Computed values

mono-H-terminated Si(100)-(2×1) (one H bonded to each dimer atom), etch step (*Si)2Si(OH)2 + H2O(g) → (*Si)Si(OH)3 + *SiH (H2O breaking the Si-Si back bond; once the site has reacted with 1 H2O), 1.18 nm^2 surface supercell | transition-state theory on RPBE//r2SCAN+rVV10 (remark: r2SCAN+rVV10 missed its lab check on barriers) | lg(r/s⁻¹) per free surface site at 25 °C, starting from the gas at a pressure of 1 Torr -21.6 | lg(r/s⁻¹) per free surface site at 250 °C, starting from the gas at a pressure of 1 Torr -11.7 | lg(r/s⁻¹) per free surface site at 600 °C, starting from the gas at a pressure of 1 Torr -6.3 | log10 of the kinetic constant in s⁻¹ for the adsorbed molecule passing over the barrier at 25 °C -13.4
amorphous HfO2 with 6.7 OH per nm², (cyclopentadienyl)tris(dimethylamido)hafnium adsorbed on a full inhibitor layer of pivalic acid (bound by tBuCOOH + OH* → C5H9O2* + H2O; 3.3 per nm²), less one molecule per cell,, 1.19 nm² cell, gas at 10 Pa | transition-state theory on r2SCAN+rVV10 (remark: not checked against measurements; one patch of a glass that a learned potential made; with estimated vibrations) | log10(equilibrium coverage) of the molecularly adsorbed species at 250 °C, as a fraction of sites and with reactions neglected -5.7
gas-phase reaction Ru(dmbd)(CO)2 + Si(NH2)4 → RuH(NHSi(NH2)3)(dmbd)(CO)2, second reactant: a molecular model of an amino group; surface modeled: silicon nitride; dmbd: 2,3-dimethylbutadiene | r2SCAN-D4//ωB97X-D3(BJ) (remark: not checked against measurements; the pair has a much lower bound form, so the molecule may stay on the site instead; the new group bends back onto the metal, which a surface may not allow; the path may end in a higher isomer of the product) | enthalpy change of the reaction at 298 K -0.5 kJ mol⁻¹
amorphous indium gallium zinc oxide with an atomic ratio of In:Ga:Zn = 1:2:1, O atom (neighbours Ga at 1.89 Å (which has 4 O), In at 2.22 Å (5 O), In at 2.23 Å (5 O), In at 2.44 Å (6 O); 1.75 Å from the defect) at an O vacancy (charge +2; the missing O was bonded to 2 In and 1 Ga; nearest metals Ga at 2.0 Å, In at 2.0 Å, In at 2.9 Å, In at 3.4 Å and Ga at 3.5 Å) | r2SCAN ΔSCF (remark: not checked against measurements; a learned potential made the glass; includes a lasting rearrangement of the glass; without the cell's charged background, about 0.2 eV higher per unit of positive charge) | O 1s chemical shift in binding energy, referenced to the average of all O sites in the defect-free film 0.85 eV
gallium(III) arsenide, Ca-on-Ga substitution, charge state -1 | PBEsol (partly with r2SCAN force constants) + T-matrix (remark: not checked against measurements; the defect's scattering is probably a little low; a weak resonance can come from the cell's size; from a small supercell, whose images affect the defect strongly) | resonant frequency of phonon–defect scattering 1.1 THz
hexagonal lanthana, N-on-O substitution, Wyckoff 1a site, coordinated by 6 La and 6 O, mean neighbour distance 2.94 Å | r2SCAN with HSE06 band edges (remark: this method missed its lab check on levels) | ZPL (e⁻ capture at q = 0) 2.99 eV | lattice relaxation energy for electron capture by the 0 charge state 0.80 eV | mean phonon energy Eph for capture of an electron by the 0 charge state 44 meV | HR factor S, lower limit (e⁻ capture, charge state 0) 18.4 | classical nonradiative multiphonon (NMP) barrier for electron capture in charge state 0 1.49 eV | PL FWHM (300 K, electron capture, initial charge 0) 0.53 eV
rhombohedral yttrium oxyfluoride, Ga-on-Y substitution, chemical potentials referenced to the elemental phases | HSE06 hybrid DFT (remark: a hybrid suits this metal reservoir poorly; not checked against measurements) | E_form (EF at midgap) 5.72 eV | ground-state defect charge for EF − EV = Eg/2 0.00 e | formation energy E_f of the defect with charge 0 for a Fermi level at the top of the valence band 5.72 eV | formation energy E_f of the defect with charge -2 for a Fermi level at the top of the valence band 15.77 eV
SnF2(OH)⁻ (aq), trig. pyramidal, 2S + 1 = 1 | ωB97M-V/SMD//B3LYP-D4 with no outer waters | HOMO eigenvalue -8.809 eV | E(LUMO) (may correspond to a diffuse state) 1.088 eV | ΔG_solv (implicit solvent) -279.9 kJ mol⁻¹ | electric dipole moment μ (centre-of-mass origin) 8.26 D
amorphous SiO2 with 4.1 OH groups/nm², C atom (in a molecule with no bond to the surface; bonded to H, O and C) of intact adsorbed butanal, adsorbed at an areal density of 0.69/nm² | r2SCAN on r2SCAN+rVV10 geometries (remark: one small patch, and a learned potential made the glass; the surface is metastable, as it has a lower form; at best metastable, as a reacted form is lower; less sure, as electrons probably drifted into a level that the hole pulls down) | final-state Bader charge of C, including the core-hole charge -0.07 e | screening electrons gained by the adsorbate with the core hole (Bader count, which overstates charge transfer) 0.11
hexagonal SiC (4H, P6₃mc) with 1.0×10²¹ B atoms/cm³ occupying 2.08% of the Si positions, ordered array of neutral impurities on hexagonal (h) sites, 4 nearest-neighbor C, pure host's r2SCAN lattice, local symmetry 3m, spin-orbit coupling neglected | r2SCAN meta-GGA (remark: the same calculation in HSE06 missed its lab check; another form is close in energy, and other methods may prefer it) | m_opt,c of the pristine host under rigid-band hole doping to the same carrier concentration 1.02 mₑ | conductivity effective mass perpendicular to c for the undoped host with rigid bands at the same hole concentration 1.11 mₑ
Lu6MoSb2 [P-62m], r²SCAN geometry | HSE06 hybrid DFT (remark: without dispersion, so weakly bound layers or chains may lie too far apart) | average Fermi velocity 2.87 ×10⁵ m/s
unsupported (110) slab of rutile TiO2 (space group P42/mnm) containing 4 cation layers, 2×1 supercell, 1 NH3 adsorbed on each surface per 38 Å² cell | HSE06 on r2SCAN+rVV10 geometries (remark: not checked against measurements; sensitive to the arrangement of H; the k-mesh can miss a band edge) | ionisation potential averaged over the two faces 6.54 eV | mean electron affinity of the two faces 2.89 eV | calculated E_gap (counting any surface states) 3.65 eV
ruthenium aluminide(310) surface [Pm-3m], Al atom 0.84 Å beneath the outermost atom of a relaxed 1×1 slab, Ru–Al-terminated on both sides, thickness 16.0 Å, interlayer spacing 0.94 Å at the cleavage plane | r2SCAN meta-GGA (remark: r2SCAN probably overstates the clean faces' magnetism) | vertical shift from the bulk lattice site (positive towards the vacuum) -0.05 Å | displacement parallel to the surface from the ideal bulk site 0.05 Å | Bader effective charge Q 1.76 e | d_min(Al-Ru) 2.538 Å | atomic magnetic moment 0.03 μB
FeSi2 [P4/mmm], randomly placed Fe vacancies, 6.2 per 100 lattice sites, or 19% of the Fe sites | DFT (PBEsol) | minimum Fe–Fe nearest-neighbor distance 2.60 Å | smallest separation between any iron atom and its nearest silicon neighbour 2.29 Å | minimum Si–Si nearest-neighbor distance 2.32 Å
otherwise H-covered 4H-SiC(0001) with bilayer steps, reaction SiH2Cl* + H* → SiH2* + HCl(g) (elimination from an adsorbed fragment; the group's Cl leaves with the other site's H, and its Si atom bonds to that site) at an atom of a step's edge and a top atom bonded to it (C-SiH2Cl and Si-H), 2.62 nm² cell | ωB97M-V//r2SCAN+rVV10 with a CCSD(T) cluster correction (remark: not checked against measurements; the initial surface has a lower form) | E_rxn to fully separated products 2.67 eV | energy change of reaction up to the adsorbed products 2.52 eV
an adatom of Cl on free-standing monolayer PdS2 (pentagonal) | HSE06 hybrid DFT (remark: a hybrid suits the metal reservoir poorly; not checked against measurements) | E_f(q = 0), Cl2 gas reference 0.37 eV